Simulation summary

DFT-r2SCAN gives Nb6Cr2Sn [Imm2] a Cr–neighbour distance averaged over the 14 closest atoms of 2.957 Å.
DFT-PBEsol predicts that Mn12W2CrFe [Imm2, #44] has a Cr–neighbour distance averaged over the 14 closest atoms of 2.621 Å.